DFT (PBEsol) predicts that monoclinic Pt₂Ni₃B₂ (C2/m) (1.5 GPa) has a volume of 10.3 Å³/atom.